Calculated properties

Formula; Symmetry; Case; Method; Remark; Nearest-neighbour Er–O distance, charge state +2 [Å]; Er off-site displacement, q = +2 [Å]
cubic Sc2O3; Ia-3; Er on Sc's site, on the 24d site with 6 O neighbours at a mean 2.12 Å; HSE06; this charge state isn't settled; 2.15; 0.18